compound	space group	method	remark	highest optical phonon frequency at Γ [cm-1]
CoCu	P-3m1	MEAM (force field)	without LO-TO splitting	260
Bh CoPt	-	MEAM (force field)	without LO-TO splitting	213
ordered LiTa0.5Nb0.5O3	R-3	PBEsol	without LO-TO splitting	891
Nb1 O4 W1	I-4m2	PET-OMAD-S (machine-learned potential)	without LO-TO splitting	601
Bi1 Pd1 Pt1 Sb1	P3m1	MACE-MPA-0 (machine-learned potential)	without LO-TO splitting	164
Mo1 N2 Ta1	P-3m1	SevenNet-l3i5 (machine-learned potential)	without LO-TO splitting	368
Al5 Ni1	P2/m	EAM (force field)	without LO-TO splitting	391
ordered Sc0.8Al0.2N	Immm	PET-OMAD-S (machine-learned potential)	without LO-TO splitting	696
Ir1 S1 Sb1	Pmn21	PET-MAD-S 1.6 (machine-learned potential)	without LO-TO splitting	336
ordered Hf0.5Ti0.5GeSi	F222	MACE-MPA-0 (machine-learned potential)	without LO-TO splitting	298
Pt1 S4 Sn1	C2/m	PET-OMat-S+D3(BJ) (machine-learned potential)	without LO-TO splitting	336
In2PBr	Pmn21	PBEsol+D3(BJ)	without LO-TO splitting	321